theta-alumina, (H_i + V_Al) complex, charge -1, spin 1/2, on the Al site with 4 O at a mean 1.77 Å, about Cs symmetry, nucleus: Al with 6 O at 1.85 to 2.04 Å, 1.89 Å from the atom with the most spin, mean of 2 alike; PBEsol on HSE06 geometries; e²qQ/h of ²⁷Al: 3.37 MHz; net unpaired spin inside the atomic Voronoi polyhedron: -0.004 electrons
aluminum nitride (AlN), (O_N + Hf_Al) complex, charge +1, spin 1/2, about C1 symmetry, nucleus: Al with 3 N at 1.89 to 1.90 Å and 1 O at 2.02 Å, 2.97 Å from the atom with the most spin; HSE06; e²qQ/h of ²⁷Al: 12.3 MHz; EFG asymmetry parameter η: 0.20; net unpaired spin inside the atomic Voronoi polyhedron: 0.186 electrons; integrated s spin density inside the atomic PAW sphere: 0.010 electrons; p-projected spin magnetization within the atom's PAW sphere: 0.028 electrons; d-projected spin magnetization within the atom's PAW sphere: 0.016 electrons